Computed values

wet-etch step in which aqueous HF2⁻ breaks the W-O bond of the WO3 cluster model WO2(OH)-OWO2OH, 3 additional explicit H₂O, etchant at 1 mol L⁻¹, path starting with binding of the new group at the metal center / ωB97M-V/SMD//B3LYP-D4 (remark: this method missed its lab check; includes the metal's uptake of water; the metal may hold too few waters; forms with a further bridge, which can be much lower, were left out) / free energy of the pre-reaction complex with respect to the isolated reactants at 25 °C: -43.5 kJ mol⁻¹ / Gibbs free energy of the first intermediate (bond intact, new non-water ligand on the metal) relative to the separated reactants at 25 °C: -34.3 kJ mol⁻¹ / free energy of the W–F bond-forming/H-transfer transition state TS2 at 25 °C relative to the reactants at infinite separation: -31.5 kJ mol⁻¹ / G_rel of intermediate 2 after coordination of a new non-water ligand to the metal and before bond cleavage (25 °C, reference: separated reactants): -74.9 kJ mol⁻¹ / free energy of the product complex with respect to the isolated reactants at 25 °C: -38.3 kJ mol⁻¹
clean Mo(110) surface, Hf atom (bonded to 4 O, and to Mo of the surface) of intact adsorbed Hf(OMe)4, at a coverage of 0.89/nm² / PBEsol ΔSCF on r²SCAN+rVV10 geometries (remark: not checked against measurements; less sure for a transition metal in a compound) / core-level Hf 4f7/2 binding-energy shift (relative to Hf bonded to 4 O in gaseous Hf(OMe)4, after adding the adsorbate-free surface's work function): -1.50 eV
Zn and V co-doped wurtzite AlN (16.7% and 8.33% of cation sites, respectively), σ = 0, monodomain, single SQS configuration, Al36Zn8V4N48 / r²SCAN+rVV10 (remark: not checked against measurements; the gap is narrow, which makes responses unsure) / 33 component of the piezoelectric stress tensor e: 1.39 C/m2 / 31 component of the piezoelectric stress tensor e: -0.48 C/m2 / 15 component of the piezoelectric stress tensor e: -0.23 C/m2 / effective piezoelectric stress coefficient e31,f of a clamped film: -0.93 C/m2
zinc-blende GaSb (space group F-43m), B on Sb's site, charge -2, no free-carrier scattering, 1e20 defects/cm³ / HSE06 (partly with r²SCAN force constants) + T-matrix and Boltzmann transport (remark: the same calculation in r2SCAN missed its lab check on dopants that give free carriers; the defect's scattering is probably a little low) / κL (300 K, boundary MFP 20 nm): 3.66 W/(m·K) / κL (300 K, boundary MFP 100 nm): 7.59 W/(m·K) / κL (300 K, boundary MFP 1000 nm): 15.8 W/(m·K)
monoclinic HfO2 (space group P21/c), interstitial Ti, charge +3, spin 1/2, about C1 symmetry, nucleus: Hf with 7 O at 2.02 to 2.28 Å, 3.44 Å from the atom with the most spin / DD-PBE0 on HSE06 geometries (remark: hardly checked against measurements for such a metal; the isotropic part lacks core polarization) / ¹⁷⁷Hf isotropic hyperfine parameter a_iso: 6.19 MHz / ¹⁷⁷Hf anisotropic hyperfine parameter b (A∥ = a + 2b): 0.33 MHz
a-InGaZnO4 obtained at a quenching rate of 3 K ps⁻¹, O atom (bonded to 1 Ga and 2 Zn; 2.87 Å from the defect) at interstitial H (charge -1; as a hydroxyl; nearest metals Ga at 2.4 Å, Zn at 2.5 Å, Zn at 2.9 Å, Zn at 2.9 Å and Ga at 3.1 Å) / r²SCAN (remark: such values missed their lab check; a learned potential made the glass; metals trap two of the electrons, and in HSE06 such forms are almost never as stable as charge +1) / ¹⁷O C_Q: 5.19 MHz / asymmetry ηQ of the quadrupole coupling tensor: 0.28
w-InN with a 180° domain wall on (31-40), array of kinks spaced 3.5 cells apart on an IDB*, wall moves as the kinks move, +4% equibiaxial strain in the (0001) plane / r²SCAN+rVV10 (remark: not checked against measurements; one structure has almost no gap) / σDW: 189.5 mJ/m² / domain-wall migration barrier per unit area: 57.8 mJ/m²
aqueous conversion of [In(C9H6NO)(H2O)4]²⁺ (octahedral, singlet, ligand bound by 1 phenolic O and 1 ring N) to [In(C9H6NO)(H2O)5]²⁺ (pentagonal bipyramidal, singlet, ligand bound by 1 phenolic O and 1 ring N), balanced by liquid water; ligand, in any protonation state: 8-hydroxyquinolinate / ωB97M-V/SMD//B3LYP-D4 with no outer waters (remark: not checked against measurements; a structure keeps a stray imaginary mode) / standard free energy change ΔG° at 25 °C: 15.4 kJ mol⁻¹
Ta (space group Im-3m), Cd on Ta's site at the top of the slip by 1/2[1-11] on (110) / RPBE on r²SCAN geometries (remark: not checked against measurements) / E_seg at the site nearest the fault plane, negative for binding: 0.002 eV
a-In–Ga–Zn–O with cation ratio In:Ga:Zn = 1:1:4, O atom (neighbours Ga at 1.80 Å (which has 4 O), Zn at 1.88 Å (4 O), Zn at 1.96 Å (4 O); 2.3 Å from the defect) at interstitial H (charge 0; as H on metal; nearest metals Zn at 1.8 Å, Zn at 2.1 Å, Ga at 2.4 Å, Zn at 2.4 Å and Zn at 2.9 Å) / LAK on r²SCAN geometries (remark: a learned potential made the glass; this form is never the stable one in HSE06) / spin-up minus spin-down s-electron count in the atomic PAW sphere: 0.007 electrons / l = 1 projected spin population in the atom's PAW augmentation sphere: 0.104 electrons
amorphous Ta2O5 surface bearing 4.7 OH groups per nm², reaction O-H* + Ru(EtCp)2 → O-Ru(EtCp)* + EtCpH (Ru(EtCp)2 = bis(ethylcyclopentadienyl)ruthenium) at a full inhibitor layer of (dimethylamino)trimethylsilane (bound by SiMe3(NMe2) + H* → SiC3H9* + C2H7N; 3.9 per nm²), less one molecule per cell,, 1.27 nm² supercell, gas pressure 10 Pa / transition-state theory on ωB97M-V//r²SCAN+rVV10 (remark: not checked against measurements; crowded by its periodic images; one patch of a glass that a learned potential made; the slab has a lower form; with estimated vibrations) / log10 of the net turnover frequency in s⁻¹ at 150 °C, neglecting competing reactions: -25.7 / log10 of the net turnover frequency in s⁻¹ at 250 °C, neglecting competing reactions: -21.2 / log10 of the net turnover frequency in s⁻¹ at 350 °C, neglecting competing reactions: -18.2
hydrogen-passivated (2×1) reconstruction of the silicon (001) surface, outside the reaction site, reaction B2H6(g) → BH3* + BH3(g) (dissociative adsorption) at the two atoms of one dimer (bare Ge and bare Ge), surface supercell of 2.36 nm² / r²SCAN+rVV10 (remark: not checked against measurements) / adsorption energy before reaction (negative if bound): -0.33 eV / reaction energy after desorption of the gaseous product, relative to the separated reactants: 0.49 eV
4H-SiC, substitutional Ge impurity at the Si site, energetically preferred configuration in each charge state / HSE06 (remark: not checked against measurements) / formation energy relative to the unstrained crystal at -1.5% hydrostatic volume strain, defect charge 0: 66 meV / formation energy relative to the unstrained crystal at +1.5% hydrostatic volume strain, defect charge 0: -64 meV / formation energy at -2% (001) biaxial strain relative to the unstrained crystal, q = 0: 163 meV / formation energy at +2% (001) biaxial strain relative to the unstrained crystal, q = 0: -150 meV / strain-induced shift in formation energy for charge state q = 0, uniaxial stress along [100], ε = -1%: 31 meV / strain-induced shift in formation energy for charge state q = 0, uniaxial stress along [100], ε = +1%: -31 meV
water-induced Ge–O bond scission in aqueous Ge(OH)2F-OGe(OH)3 (a molecular model of GeO2), associative reaction in pure water with 3 more waters included explicitly / PBE0-D3(BJ)/SMD//B3LYP-D4 (remark: this method missed its lab check; in ωB97M-V/SMD it lies below a neighboring minimum, so is no barrier from that side) / ΔG of TS2 vs. separated reactants (H transfer, 25 °C): -2.4 kJ mol⁻¹
V_O defect in the interface region of a-SiO2 on a-InGaZnO4, interface model 2, at a depth of 1.8 Å in amorphous SiO2 from interface 2 / HISS (remark: one site in one model; a metastable level in HSE06; the same calculation in HSE06 missed its lab check) / +1/0 CTL referenced to the VBM of amorphous InGaZnO4: 2.89 eV
gas-phase reaction Mo(CO)5(OH2) → Mo(CO)5 + H2O / a collision-limit estimate on ωB97M(2)//PBE0-D3(BJ) (remark: not checked against measurements) / upper-bound log10 k(p→∞) at 200 °C, with k in s⁻¹: 7.5 / upper-bound log10 k(p→∞) at 300 °C, with k in s⁻¹: 9.0 / upper-bound log10 k(p→∞) at 400 °C, with k in s⁻¹: 10.1
diffusion of the Ru vacancy along the coincidence interface of RuAl(110) with Si-terminated 3C-SiC(111), near-coincidence 13:20 cell, rotated through 16.1°, SiC layer under 0.8% and -1.3% in-plane strain / r²SCAN (remark: this method missed its lab check; an idealized interface) / defect formation energy at the boundary minus that of the same defect in bulk RuAl: -0.92 eV
a-In–Ga–Zn–O with cation ratio In:Ga:Zn = 2:3:1, Ga atom (neighbours O at 1.78, 1.85 and 1.90 Å; H at 1.59 Å; nearest metal In at 3.08 Å; 1.59 Å from the defect) at an O vacancy holding one H (charge -1; as H on metal; the missing O was bonded to 2 In and 1 Ga; nearest metals Ga at 1.8 Å, In at 2.2 Å, In at 2.2 Å, Ga at 3.4 Å and In at 3.5 Å) / r²SCAN (remark: not checked against measurements; a learned potential made the glass; it may ionize in a larger cell; metals trap two of the electrons, and in HSE06 such forms are almost never as stable as charge +1; includes a lasting rearrangement of the glass; without the cell's charged background, about 0.2 eV higher per unit of positive charge; with the core hole its sign may differ) / Ga 1s XPS binding energy shift (initial-state approximation) referenced to the mean of all Ga sites in the defect-free film: 0.49 eV / Ga 1s binding energy shift without final-state effects, relative to the same atom in the absence of the defect: 0.74 eV
bare Cu(111) surface, ordered monolayer of the carboxylic acid C9H18O2 (R-COOH → RCOO* + ½ H2, R = octyl), 4.55 × 10¹⁴ molecules/cm², 1 per cell / rev-vdW-DF2 / gauche defect count of the molecular tails: 0 per cell / mean number of surface anchoring bonds: 2 per molecule / average length of the bonds between the molecule's oxygen and surface copper: 1.99 Å
Σ13 (431)[-111] symmetric tilt grain boundary in diamond-cubic Ge / r²SCAN (remark: not checked against measurements) / work of separation relative to the crystal's relaxed free surfaces: 1.86 J/m2 / bulk W_sep on the GB planes: 2.37 J/m2
perovskite PbSnO3, stress-free, space group R3c, pseudocubic axes a ≤ b ≤ c / r²SCAN+rVV10 (remark: this method missed its lab check; the cell is polar, so this may be a frozen ferroelectric's response) / soft phonon frequency for polarization along a: 55 1/cm / soft-mode wavenumber along b: 55 1/cm / soft-mode wavenumber along c: 55 1/cm / fractional soft-mode contribution to ε_ion along a: 0.40 / Δε_soft/ε_ion along b: 0.29 / fractional soft-mode contribution to ε_ion along c: 0.29
AlN(0001) with 75% of the surface Al atoms bearing NH2 and 25% bearing NH3, reaction Ru(acac)2(CO)2 → Ru(acac)2(CO)* + CO (Ru(acac)2(CO)2 = bis(acetylacetonato)dicarbonylruthenium), 1.00 nm² supercell, gas pressure 10 Pa / transition-state theory on optB88-vdW//r²SCAN+rVV10 (remark: r2SCAN+rVV10 missed its lab check on sticking probabilities; crowded by its periodic images; the polar slab has an unscreened field; with estimated vibrations) / log10 of the net turnover frequency in s⁻¹ at 150 °C, neglecting competing reactions: -18.1 / log10 of the net turnover frequency in s⁻¹ at 250 °C, neglecting competing reactions: -15.4 / log10 of the net turnover frequency in s⁻¹ at 350 °C, neglecting competing reactions: -13.6 / log10 of the net turnover frequency in s⁻¹ at 450 °C, neglecting competing reactions: -12.3
an isolated pair of neutral Kr and Cd atoms, lowest electronic state found, head-on collision, by centre-of-mass energy / scalar-relativistic ωB97M-V (remark: not checked against measurements) / distance of closest approach at 1 eV: 2.556 Å / distance of closest approach at 3 eV: 2.179 Å / distance of closest approach at 10 eV: 1.798 Å / distance of closest approach at 30 eV: 1.483 Å / distance of closest approach at 100 eV: 1.167 Å / distance of closest approach at 300 eV: 0.918 Å
clean Ru(0001) surface, surface Ru atom (bonded to H and 9 Ru; level with the adsorbate-free surface's top heavy atom; one of 2 alike) beside the adsorbed product of the step Cu(acac)2 → Cu(acac)* + acac*, at a coverage of 0.99/nm² / PBEsol ΔSCF on r²SCAN+rVV10 geometries (remark: its lab check passed, but had no case like this; the product may have lower forms) / Ru 3d5/2 BE (vs. EF, one-point calibration to experiment): 279.68 eV / ruthenium 3d5/2 core-electron binding energy shift (ΔCEBE) from the same level in the substrate: -0.31 eV
am-Ga2O3, O atom (bonded to 3 Ga; 2.39 Å from the defect) at interstitial H (charge -1; as H on metal; nearest metals Ga at 1.6 Å, Ga at 1.9 Å, Ga at 2.8 Å, Ga at 2.9 Å and Ga at 2.9 Å) / r²SCAN (remark: not checked against measurements; a learned potential made the glass; usually not the lowest form at this charge; without the cell's charged background, about 0.2 eV higher per unit of positive charge; with the core hole its sign may differ) / O 1s XPS binding energy shift (initial-state approximation) referenced to the mean of all O sites in the defect-free film: 0.50 eV / O 1s binding energy shift without final-state effects, relative to the same atom in the absence of the defect: -0.25 eV
tetragonal CuAl2 (space group I4/mcm), S diffusing interstitially, along [001], the fastest diffusion direction / r²SCAN+rVV10 + harmonic transition-state theory on rescaled r²SCAN geometries and vibrations (remark: not checked against measurements; most of the impurity would be trapped at vacancies, so a measured diffusivity would be lower) / log10 diffusivity (m²/s, T = 100 °C): -22.9 / log10 diffusivity (m²/s, T = 400 °C): -15.3 / log10 diffusivity (m²/s, T = 800 °C): -11.8 / diffusion activation energy Q (from the slope of the Arrhenius plot at 400 °C): 1.26 eV / log₁₀ of the diffusivity prefactor in m²/s at 400 °C: -5.9
pair of neutral Na and Se atoms in vacuum, CM-frame energies, classical scattering off the repulsive wall of the lowest electronic state found / scalar-relativistic CCSD(T) (remark: not checked against measurements) / σm at 100 eV: 2.96 Å² / σm at 300 eV: 1.74 Å² / σm at 1000 eV: 0.859 Å² / σm at 3000 eV: 0.390 Å²
gas-phase reaction IrF6 → IrF5 + F / ωB97M(2)//PBE0-D3(BJ) (remark: not checked against measurements) / molar enthalpy of reaction at 298 K: 296.7 kJ mol⁻¹
reaction of Al(CH3)2Cl with CH3OH to form Al(CH3O)(CH3)Cl and CH4 in the gas phase / ωB97X-D3(BJ) / ΔS_rxn at 298 K and 1 bar: -27.3 J/(mol K) / ΔZPE of reaction: 1.4 kJ mol⁻¹
gaseous V(iPr)Cl3, name: trichloro(isopropyl)vanadium / binary-encounter-Bethe (BEB) theory on Hartree-Fock orbitals with an ωB97M-V threshold (remark: not checked against measurements; Hartree-Fock's electronic state may differ from DFT's) / total electron impact ionisation cross-section at 70 eV: 20.2 Å² / total electron impact ionisation cross-section at 100 eV: 19.6 Å² / total electron impact ionisation cross-section at 200 eV: 15.5 Å² / total electron impact ionisation cross-section at 500 eV: 9.11 Å² / total electron impact ionisation cross-section at 1000 eV: 5.52 Å²
alpha-quartz SiO2, F–Mg complex (F_i–Mg_Si), charge -2, spin 1/2, about C1 symmetry, nucleus: Si with 4 O at 1.59 to 1.62 Å, 3.25 Å from the atom with the most spin / DD-PBE0 on HSE06 geometries (remark: the isotropic part lacks core polarization) / isotropic hyperfine constant a(²⁹Si): 2.68 MHz / ²⁹Si anisotropic hyperfine parameter b (with A∥ = a + 2b): -0.39 MHz
gas-phase reaction Ca(allyl)2 → Ca(allyl) + allyl / a collision-limit estimate on ωB97M(2)//PBE0-D3(BJ) (remark: not checked against measurements) / upper-bound log10 k(p→∞) at 200 °C, with k in s⁻¹: -7.7 / upper-bound log10 k(p→∞) at 300 °C, with k in s⁻¹: -3.0 / upper-bound log10 k(p→∞) at 400 °C, with k in s⁻¹: 0.2